{"compound": "near-interface Si dangling bond with three Si back-bonds at HfSiO4/Si(001)", "system": "0.5 Å into the Si from interface 2, the lower (001) face of Si against HfSiO4, total charge 0, reaction: Si• + H2O → Si-OH + H", "method": "HISS", "remark": "one path at one site in one model; the released atom ends up bonded, not free; an end point may not be fully relaxed; the path dips below its start; not checked against measurements", "energy of the initial state relative to the neutral dangling bond alone and H2O in the gas [eV]": -0.05}